BaAlSi5O2N7 in P1, at 300 K by r²SCAN -> frequency ω at which the normalized cumulative κL reaches 50% 197 cm-1, frequency ω at which the normalized cumulative κL reaches 90% 439 cm-1